Calculations on a hexagonal Zn(0001)/cubic Na2S(110) junction, coincidence cell 2 with r²SCAN+rVV10 (remark: this method failed a lab check: work of separation) yield an interfacial work of separation of 0.651 J m⁻². With r²SCAN+rVV10, we obtain for an orthorhombic HfSi(001)/cubic Au(110) junction, coincidence cell 4 an interfacial work of separation of 2.97 J m⁻², a shortest interatomic distance across the interface of 2.35 Å and a work function difference (film minus the substrate) of -1.18 eV. With r²SCAN+rVV10, we obtain for P42/mnm MoO2(100) on I4/mcm Hf2Si(101) an interfacial work of separation of 3.57 J m⁻², a shortest interatomic distance across the interface of 2.04 Å and a work function difference (film minus the substrate) of 2.86 eV. With r²SCAN+rVV10, we obtain for a cubic TbN(100)/cubic Ge(111) junction, coincidence cell 2 an interfacial work of separation of 1.34 J m⁻², a shortest interatomic distance across the interface of 1.96 Å and an interface dipole barrier of -1.79 eV. With r²SCAN+rVV10, we obtain for a cubic Pt(100)/tetragonal PrOBr(001) junction (remark: this method failed a lab check: work of separation) an interfacial work of separation of 0.566 J m⁻². Calculations on a cubic TiN(100)/tetragonal PrOI(001) junction with r²SCAN+rVV10 (remark: this method failed a lab check: work of separation) yield an interfacial work of separation of 0.421 J m⁻². Calculations on Fm-3m Ag(110) on P63/mcm Hf5Al3N(0001), fit 3 with r²SCAN+rVV10 yield an interfacial work of separation of 2.96 J m⁻², a shortest interatomic distance across the interface of 2.42 Å and a work function difference (film minus the substrate) of 1.09 eV. With r²SCAN+rVV10, we obtain for P-4m2 Ga2AsP(112) [zincblende (110)] on F-43m TmNiSb(110) an interfacial work of separation of 1.44 J m⁻², a shortest interatomic distance across the interface of 2.27 Å and an interface dipole barrier of 0.980 eV. Calculations on Sr(001) on CaF2(110) (fluorite structure) with r²SCAN+rVV10 (remark: this method failed a lab check: a work of adhesion's change between two substrates) yield an interfacial work of separation of 0.620 J m⁻², a min(W_sep, 2γ_metal) of 0.621 J m⁻² and an angle of contact of 61.1 degrees. With r²SCAN+rVV10, we obtain for a monoclinic Ba2Bi2O5(100)/orthorhombic Cu2MgSiS4(010) junction an interfacial work of separation of 0.619 J m⁻², a shortest interatomic distance across the interface of 1.63 Å and an interface dipole barrier of -2.55 eV. With r²SCAN+rVV10, we obtain for an orthorhombic SrIn2O4(100)/trigonal Er2O2Se(0001) junction an interfacial work of separation of 1.61 J m⁻², a shortest interatomic distance across the interface of 2.04 Å and an interface dipole barrier of -0.138 eV. With r²SCAN+rVV10, we obtain for a tetragonal CuMnAs(100)/rhombohedral Bi2Te2Se(0001) junction (remark: this method failed a lab check: work of separation) an interfacial work of separation of 0.553 J m⁻². Calculations on a cubic PbSe(100)/rhombohedral KLaS2(0001) junction, coincidence cell 3 with r²SCAN+rVV10 yield an interfacial work of separation of 0.222 J m⁻², a shortest interatomic distance across the interface of 3.14 Å and an interface dipole barrier of 0.932 eV. With r²SCAN+rVV10, we obtain for Fm-3m ThSe(100) on Cmcm LaRh(111) an interfacial work of separation of 1.40 J m⁻², a shortest interatomic distance across the interface of 2.52 Å and a work function difference (film minus the substrate) of -0.423 eV. With r²SCAN+rVV10, we obtain for a cubic Au(111)/rhombohedral RbLuO2(10-14) junction, coincidence cell 2 (remark: this method failed a lab check: work of separation) an interfacial work of separation of 0.764 J m⁻². Calculations on a cubic Ra(100)/hexagonal Ru(10-11) junction, coincidence cell 4 with r²SCAN+rVV10 yield an interfacial work of separation of 1.78 J m⁻², a shortest interatomic distance across the interface of 2.91 Å and a work function difference (film minus the substrate) of -2.68 eV. With r²SCAN+rVV10, we obtain for Fm-3m TiN(100) on P6/mmm MgB2(10-11) an interfacial work of separation of 1.72 J m⁻², a shortest interatomic distance across the interface of 1.56 Å and a work function difference (film minus the substrate) of -0.731 eV. Calculations on a cubic RbGeI3(110)/cubic BAs(110) junction with r²SCAN+rVV10 yield an interfacial work of separation of 0.451 J m⁻², a shortest interatomic distance across the interface of 2.35 Å and an interface dipole barrier of -0.132 eV. Calculations on a trigonal ZrSe2(0001)/tetragonal Sr4As2O(001) junction with r²SCAN+rVV10 yield an interfacial work of separation of 0.646 J m⁻², a shortest interatomic distance across the interface of 3.16 Å and an interface dipole barrier of 1.67 eV. Calculations on Fm-3m GeTe(111) on C2/m As2Te3(001) with r²SCAN+rVV10 yield an interfacial work of separation of 0.491 J m⁻², a shortest interatomic distance across the interface of 2.80 Å and an interface dipole barrier of 0.394 eV. With r²SCAN+rVV10, we obtain for a tetragonal IrO2(101)/orthorhombic BaPdS2(010) junction (remark: this method failed a lab check: work of separation) an interfacial work of separation of 0.904 J m⁻². With r²SCAN+rVV10, we obtain for Pnma Mg2SiO4(010) on R-3c Al2O3(01-12) an interfacial work of separation of 2.11 J m⁻², a shortest interatomic distance across the interface of 1.81 Å and an interface dipole barrier of -0.0524 eV. Calculations on a cubic PbSe(100)/cubic DyNiSb(110) junction, coincidence cell 3 with r²SCAN+rVV10 yield an interfacial work of separation of 1.32 J m⁻², a shortest interatomic distance across the interface of 2.47 Å and an interface dipole barrier of 0.113 eV. With r²SCAN+rVV10, we obtain for a cubic BN(110)/orthorhombic Ca3VN3(100) junction, coincidence cell 2 an interfacial work of separation of 0.464 J m⁻², a shortest interatomic distance across the interface of 2.71 Å and an interface dipole barrier of 1.50 eV.